DFT results

hybrid DFT (HSE06) run on In3O4 (Fd-3m) finished: net spin moment = 0.0 μ_B/atom
HSE06+D3 run on orthorhombic CsBrF4 (Immm) finished: net spin moment = 0.0 μ_B/atom
DFT (r2SCAN) run on orthorhombic YbBr2 (Pbcn) finished: net spin moment = 0.0 μ_B/atom
r²SCAN+rVV10 run on AgHgO2 (P21/c) finished: net spin moment = 0.0 μ_B/atom